DFT results

GGA-PBEsol run on CuAl (C2/m), N at a vacancy of Cu near Cu on Al's site, replacing one 4i Al atom whose nearest neighbor is Cu at 2.50 Å, cell with β = 125° (remark: not checked against measurements) finished: formation energy relative to that of interstitial N next to a vacancy of Al, vacancy on the 4i Al site whose nearest neighbor is Cu at 2.50 Å = -1.07 eV